formula	space group	functional	remark	result
monoclinic Nb2OCl7	Cm	r2SCAN+D4	-	density 2.86 g cm⁻³; energy relative to competing phases 28 meV per atom
Sr3Al2N4	Pnna	r2SCAN with independent particles and HSE06's gap, where absorption reaches 1 per μm	by direct transitions alone, 0.56 eV above the indirect gap	optical absorption edge taken at α = 1 μm⁻¹ 3.57 eV